Computed values

amorphous InGaZnO₄ (a-InGaZnO₄), In atom (neighbours O at 2.06, 2.12, 2.13 and 2.19 Å; H at 1.86 Å; nearest metal In at 3.16 Å; 1.86 Å from the defect) at interstitial H (charge -1; as H on metal; nearest metals In at 1.9 Å, In at 2.2 Å, Ga at 2.6 Å, Ga at 2.6 Å and Zn at 2.8 Å) | DFT (r2SCAN) (remark: not checked against measurements; a learned potential made the glass; usually not the lowest form at this charge; without the cell's charged background, about 0.2 eV higher per unit of positive charge; with the core hole its sign may differ) | In 1s XPS binding energy shift (initial-state approximation) referenced to the mean of all In sites in the defect-free film: -0.12 eV | initial-state indium 1s core-electron binding energy minus that of the same atom without the defect: -0.21 eV